Computed values

HfSiO4 in I41/amd, No. 141, titanium-vacancy pair (Ti_Hf–Va_O), charge -1, spin 1/2, about Cs symmetry, nucleus: Ti with 7 O at 2.11 to 2.27 Å, part of the defect and with the most spin | r²SCAN on HSE06 geometries | net spin within the atom's Voronoi cell: 0.953 electrons
the reaction NH3* → NH2* + H* on Ru(10-15) precovered with 0.6 cymene per nm², 1.69 nm² cell, cymene: p-cymene | r²SCAN+rVV10//rev-vdW-DF2 (remark: the same calculation in rev-vdW-DF2 missed its lab check on clean surfaces' barriers; the barrier may be too high, as the path starts above the reactants' lowest state; the search may have missed a lower arrangement of the layer; any barrier to entering the layer is left out) | saddle-point energy with respect to the gaseous reactant: -0.42 eV